First-principles data

At the LAK on r2SCAN geometries level, an H atom (neighbours Zn at 1.81 Å (which has 3 O), In at 1.88 Å (3 O); nearest O at 2.78 and 2.86 Å) at an O vacancy holding one H (charge +1; as H on metal; the missing O was bonded to 2 In and 2 Zn; nearest metals Zn at 2.0 Å, In at 2.1 Å, In at 2.4 Å, Zn at 2.5 Å and Zn at 3.5 Å) in amorphous oxide with a metal composition of In:Ga:Zn = 2:1:3 (remark: such values missed their lab check, which had only other elements; a learned potential made the glass) shows a quadrupolar coupling C_Q(²H) of 0.037 MHz and an asymmetry ηQ of the quadrupole coupling tensor of 0.74.
According to transition-state theory on RPBE//r2SCAN+rVV10, the etch step (*Ge)(*GeF)2GeF + MeOH(g) → (*Ge)(*GeF)2Ge(OCH3) + HF(g) (MeOH replacing F) on Ge(110) covered by 1 ML F (one per top Ge atom) (lateral cell area of 1.36 nm²) (remark: r2SCAN+rVV10 missed its lab check on barriers) has a log10(rate/s⁻¹) per free site, from the gas at 1 Torr and 25 °C of -9.0, a log10(rate/s⁻¹) per free site, from the gas at 1 Torr and 250 °C of -4.8 and a log10(rate/s⁻¹) per free site, from the gas at 1 Torr and 600 °C of -2.4.
At the RPBE ΔSCF on r2SCAN+rVV10 geometries level, a surface Ti atom (bonded to 5 N, and to N of the adsorbate; level with the adsorbate-free surface's top heavy atom; one of 2 alike) beside the adsorbed product of the step SiH(NMe2)3 → SiH(NMe2)2* + NMe2* on pristine TiN (100) facet (at a coverage of 0.86/nm²) (remark: its lab check passed, but had no case like this; the program warned about the relaxation's electronic state; the product may have lower forms) shows a Ti 2p3/2 relative binding energy (substrate line set to zero) of 0.20 eV.
At the optB88-vdW//rev-vdW-DF2 level, (CH3)2NNH2(ads) → CH3N(CH2)NH2(ads) + H(ads) on Me-amd-precovered (2.5 nm⁻²) Rh(111) (1.57 nm² cell, Me-amd: N,N'-dimethylacetamidinate) (remark: the same calculation in rev-vdW-DF2 missed its lab check on clean surfaces' barriers) shows a transition-state energy relative to the adsorbed reactant of 0.73 eV.
According to r2SCAN molecular dynamics, the recoil ejection of WO from the surface of O/W(110) at a coverage of 4.7 atoms/nm² (WO with its shared ligands kicked outward normal to the surface, its W bonded to 10 surface W and 1 surface O atoms, its O atoms making 2 bonds to surface W, W 1.15 Å under the uppermost atom, 0.85 nm², 0 K, one run at 16.07 eV recoil) has an increase in potential energy at t = 133.54 fs of 11.57 eV, an increase in potential energy at t = 166.64 fs of 12.72 eV and an increase in potential energy at t = 207.06 fs of 11.79 eV.
At the LAK with a full core hole on r2SCAN geometries level, an O atom (of a hydroxyl; neighbours Zn at 1.97 Å (which has 4 O), Zn at 2.01 Å (5 O), Zn at 2.05 Å (4 O); H at 0.980 Å; 0.98 Å from the defect) at interstitial H (charge +1; as a hydroxyl; nearest metals Zn at 2.3 Å, Zn at 2.4 Å, Ga at 2.5 Å, Zn at 2.5 Å and Zn at 2.6 Å) in gallium zinc oxide (amorphous, 1 Ga per 2 Zn) (broadened by 1 eV, energy scale aligned to the experimental peak of ZnO) (remark: such values missed their lab check; a learned potential made the glass) shows an O K-edge XANES onset energy at σ = 0.25 Mb of 534.29 eV, a centroid energy of the O K-edge absorption spectrum between 528 and 548 eV of 539.50 eV, a 1st peak energy in O K-XANES (of 2 peaks) of 536.8 eV and an O K-edge absorption peak energy (2nd of 2 peaks) of 544.0 eV.
According to r2SCAN+rVV10, the band of the bend of SiH bonded to three Si (4 modes per cell) at the reacting site before the step Si-H* + HfI4 → Si-HfI3* + HI on Si(100)-(2×1)-H phase with all dimers doubly occupied as H–Si–Si–H (lateral cell size 1.2 nm²) (remark: not checked against measurements) has an IIR per cell (E ⊥ surface) of 0.5 km/mol.
At the HSE06-D3(BJ)//r2SCAN+rVV10 level, the reaction C2H5* → H* + C2H4(g) (β-hydride elimination; the group's β H atom goes to a surface As atom that is bonded to its site) at two atoms of one trimer (As-C2H5 and bare As) on otherwise clean GaAs(111)B-2×2 (1.66 nm² slab cell) (remark: not checked against measurements; a higher saddle may lie on the way; other bonds change too; the forward barrier counts from a state in which a bond has already changed; the saddle covers only part of the step; the surface rearranged as it relaxed) shows an Ea (relative to the path's starting point) of 1.85 eV and a ΔE‡_rev (adsorbed products) of 0.67 eV.
At the HSE06 level, Ga on Mg's site next to interstitial H in MgO (Fm-3m) (charge +1, spin 1/2, about C4v symmetry, nucleus: O with 1 H at 1.03 Å and 5 Mg at 1.93 to 2.18 Å, 1.03 Å from the atom with the most spin) (remark: this charge is never the stable one) shows an isotropic part of the ¹⁷O hyperfine tensor of -168 MHz, an A_dip(¹⁷O) (A∥ = A_iso + 2A_dip) of -28.5 MHz, an oxygen-17 quadrupole coupling constant (QCC) of -5.00 MHz, an asymmetry of the EFG tensor of 0.00, a spin density integrated over the atom's Voronoi cell of 0.156 electrons and a local s-channel spin population (PAW-sphere projection) of 0.018 electrons.
According to r2SCAN, an In atom (neighbours O at 2.09, 2.10 and 2.13 Å; nearest metal Ga at 3.29 Å; 1.86 Å from the defect) with the most spin in its sphere at an O vacancy holding one H (charge 0; as H on metal; the missing O was bonded to 3 In and 1 Zn; nearest metals In at 1.9 Å, In at 2.4 Å, Zn at 2.5 Å, In at 2.6 Å and Zn at 3.6 Å) in amorphous In-Ga-Zn oxide (In:Ga:Zn = 4:2:3) (remark: a learned potential made the glass; it may ionize in a larger cell; this form is never the stable one in HSE06) has a l = 0 component of the spin population in the atom's PAW augmentation sphere of 0.206 electrons, an on-site p spin magnetisation within the PAW radius of 0.094 electrons and a spin-up minus spin-down d occupation in the atom's PAW sphere of -0.006 electrons.
According to r2SCAN on HSE06 geometries, the V_O–H_i complex in zircon (ZrSiO4) (charge 0, spin 1/2, about Cs symmetry, nucleus: Zr with 7 O at 2.09 to 2.30 Å and 1 H at 2.36 Å, 3.76 Å from the atom with the most spin) (remark: this charge is never the stable one) has a spin density integrated over the atom's Voronoi cell of 0.164 electrons.
At the r2SCAN+rVV10 level, the band of the antisymmetric Si-C stretch of CH3 bonded to Si (mixed with the rock of CH3 bonded to Si; skeletal bend at Si bonded to two C, N and O; one mode per cell) at the reacting site after the step O-H* + SiMe3(NC4H8) → O-SiMe2(NC4H8)* + CH4 on Q³ α-cristobalite SiO2(101) surface (4.9 SiOH nm⁻²) (lateral cell size 1.6 nm²) (remark: the product may have lower forms) shows a ⟨d⟩ of the stretching bonds of 1.852 Å, a Cartesian interatomic force constant along the bond of 15.7 eV/Å² and a contrib. of named motion to band of 55 %.
According to HSE06 ΔSCF, a C atom (bonded to 3 Si at 1.84 to 1.90 Å and 1 Sb at 2.14 Å; bonded to the added Sb; 1.4 Å into the 4H-SiC from the interface at the Si face (0001) of 4H-SiC) at a Si dangling bond (backed by three C) with Sb in place of the Si (charge 0; 0.3 Å into the 4H-SiC from the interface at the Si face (0001) of 4H-SiC) in a stack of SiO2 on the polar faces of 4H-SiC (remark: atoms' shifts narrowly missed their lab check; one small model of the interface) has a defect-induced shift in the C 1s binding energy of the same atom of -0.14 eV.
According to ωB97M(2) with measured sublimation enthalpies, the reaction NiCp(NO)(g) → Ni(s) + 5/2 C2H2(g) + NO(g) (remark: the same calculation in ωB97M-V missed its lab check) has a ΔH_rxn(298 K) of 5.94 eV.
According to harmonic transition-state theory on rev-vdW-DF2, SiBr3CH3* decomposition to SiBr3* and CH3* over the Si-terminated (210) facet of HfSi (lattice parameters ordered b < c < a) (remark: this method missed its lab check on barriers; the path may rise further; only an estimate, as no saddle converged; further bonds break past the saddle) has a lg(k_fwd/s⁻¹) at 200 °C of 11.0, a lg(k_fwd/s⁻¹) at 300 °C of 11.2, a lg(k_fwd/s⁻¹) at 400 °C of 11.4, a log10 of the reverse rate constant in s⁻¹ at 300 °C, per site at unit coverages of 3.4 and a log10 of the reactive sticking coefficient at 300 °C of 0.0.
According to r2SCAN on r2SCAN+rVV10 geometries, an isolated slab with 6 metal-atom layers built from bulk ferroelectric Pca21 ZrO2 in the (111) orientation (polar axis c, with 1 × (OH⁻ added on the positive face and H⁺ added on the negative face), doped with 2 N for O and 1 O vacancy per 46 Å² cell, dopants in the middle layers) (remark: not checked against measurements; the doped film is only metastable; sensitive to the arrangement of H; its sign can depend on which middle layer the dopants took) has a change in the vacuum level difference across the slab relative to the undoped slab (positively polarised face minus negatively polarised face) of 0.16 eV.
According to r2SCAN+rVV10 with HSE06 band edges, interstitial Pt in 2H-MoTe2 (P63/mmc) (with the pure elements as reservoirs) (remark: a lower state may be missing; not checked against measurements) has a formation energy for EF in the middle of the band gap of 1.13 eV and a most stable charge state with the Fermi level at midgap of 0.00 e.
According to LAK on r2SCAN geometries, a Zn atom (bonded to 3 O and 1 H; to 3 O without the defect; 1.66 Å from the defect) at interstitial H (charge -1; as H on metal; nearest metals Zn at 1.6 Å, Zn at 1.7 Å, Zn at 2.4 Å, Zn at 2.5 Å and In at 3.1 Å) in indium zinc oxide (amorphous, 1 In per 5 Zn) (remark: such values missed their lab check; a learned potential made the glass; usually not the lowest form at this charge) has an electric quadrupole interaction constant C_Q(⁶⁷Zn) of 30.1 MHz.
At the HISS level, a Ge dangling bond (backed by two Si and one Ge) with Sb in place of the Ge near the interface of SiO2 on relaxed Si0.5Ge0.5(001) (located in Si0.5Ge0.5, interface 1 at a distance of 0.9 Å) (remark: one site in one model; one charge is only metastable; the same calculation in HSE06 missed its lab check) shows an energy of the +1/0 transition level relative to the valence-band edge of Si0.5Ge0.5 of -1.26 eV.
At the PBEsol on r2SCAN geometries level, Ge_Sc in AlSc (#221) (remark: not checked against measurements) shows a Ge impurity formation energy, referenced to bulk Ge and bulk Sc of 1.28 eV.
According to G0W0@ωB97X-D3(BJ)//ωB97X-D3(BJ), gaseous SnF(dmamp) (name: (1-dimethylamino-2-methyl-2-propoxo)fluorotin) (remark: not checked against measurements) has a vertical ionization energy from occupied level 2 (counted from the HOMO, degenerate levels as one) of 9.4 eV, a vertical ionization energy from occupied level 3 (counted from the HOMO, degenerate levels as one) of 10.1 eV, a vertical ionization energy from occupied level 4 (counted from the HOMO, degenerate levels as one) of 11.1 eV, a vertical ionization energy from occupied level 5 (counted from the HOMO, degenerate levels as one) of 12.4 eV, a vertical ionization energy from occupied level 6 (counted from the HOMO, degenerate levels as one) of 12.6 eV and a vertical ionization energy from occupied level 7 (counted from the HOMO, degenerate levels as one) of 13.0 eV.
According to r2SCAN, one O atom captured by the Ti monovacancy in TaTiN2 (#141) (O with 1 Ti + 2 Ta + 3 N neighbours) (remark: the real crystal is probably full of vacancies, unlike this ideal one) has a minimum O-Ti distance of 1.95 Å, a minimum O-Ta distance of 2.00 Å, a minimum O-N distance of 2.16 Å and an off-centre distance of oxygen from the closest ideal titanium site (vacated) of 1.19 Å.
At the r2SCAN level, a Ga atom (bonded to 5 O; to 4 O without the defect; 3.59 Å from the defect) at an O vacancy holding one H (charge +1; as H on metal; the missing O was bonded to 1 In, 1 Ga and 1 Zn; nearest metals Ga at 1.9 Å, In at 2.2 Å, Zn at 2.2 Å, Ga at 3.4 Å and Ga at 3.6 Å) in amorphous oxide with a metal composition of In:Ga:Zn = 1:4:1 (remark: such values missed their lab check; a learned potential made the glass) shows a C_Q (e²qQ/h) of ⁷¹Ga of -26.3 MHz and an asymmetry ηQ of the quadrupole coupling tensor of 0.31.
According to DD-RSH-CAM, Cl_i in CdMg3Te4 (#215) (ordered alloy) has a distance between Cl and its nearest neighbor Mg in the -1 charge state of 2.48 Å.